Simulation summary

r2SCAN meta-GGA gives orthorhombic HfRhSi (hafnium rhodium silicide) (space group Pnma, orthorhombic) a modulus of elasticity in shear of 108 GPa, an E-modulus of 275 GPa, a Poisson's ratio ν of 0.27, a crystal density of 11 g cm⁻³, an incompressibility K of 203 GPa and an A^U of 0.19.

r²SCAN+rVV10 gives CuPSe4 (space group C2/c) a modulus of elasticity in shear of 7.2 GPa, an E-modulus of 18.9 GPa, a Poisson's ratio ν of 0.32, a crystal density of 4.21 g cm⁻³, an incompressibility K of 12.2 GPa and an A^U of 14.

r²SCAN+U gives monoclinic Cs2CrCl5·4H2O (space group C2/c, monoclinic) a modulus of elasticity in shear of 8.1 GPa, an E-modulus of 20.4 GPa, a Poisson's ratio ν of 0.27, a crystal density of 2.59 g cm⁻³, an incompressibility K of 14.1 GPa and an A^U of 0.42.

r2SCAN meta-GGA predicts that monoclinic La3Ga4Ge4 (lanthanum gallium germanide) (space group P2/m, monoclinic) has a modulus of elasticity in shear of 50.9 GPa, an E-modulus of 122 GPa, a Poisson's ratio ν of 0.20, a crystal density of 6.34 g cm⁻³, an incompressibility K of 67.7 GPa and an A^U of 0.27.

r2SCAN meta-GGA predicts that orthorhombic Y4InGe3 (yttrium indium germanide) (space group Pmm2, orthorhombic) has a modulus of elasticity in shear of 52.5 GPa, an E-modulus of 129 GPa, a Poisson's ratio ν of 0.23, a crystal density of 5.93 g cm⁻³, an incompressibility K of 78.8 GPa and an A^U of 0.59.

r²SCAN+U gives tetragonal Sr2MnO3Cl (space group P4/nmm, tetragonal) a modulus of elasticity in shear of 44.3 GPa, an E-modulus of 109 GPa, a Poisson's ratio ν of 0.23, a crystal density of 4.72 g cm⁻³, an incompressibility K of 60.5 GPa and an A^U of 1.1.

r²SCAN+rVV10 gives TaSe2 (space group R-3m) a modulus of elasticity in shear of 24.4 GPa, an E-modulus of 61.5 GPa, a Poisson's ratio ν of 0.26, a crystal density of 8.33 g cm⁻³, an incompressibility K of 36.7 GPa and an A^U of 6.3. When it is measured, the density is 8.593 g/cm³ (CdCl2 type, powder, X-ray density). When TaSe2 (phase not stated) is measured, the bulk modulus is 44 GPa.

r2SCAN meta-GGA gives orthorhombic Sc3NiZn intermetallic (space group Cmcm, orthorhombic) a modulus of elasticity in shear of 41.0 GPa, an E-modulus of 106 GPa, a Poisson's ratio ν of 0.29, a crystal density of 4.62 g cm⁻³, an incompressibility K of 81.9 GPa and an A^U of 0.09.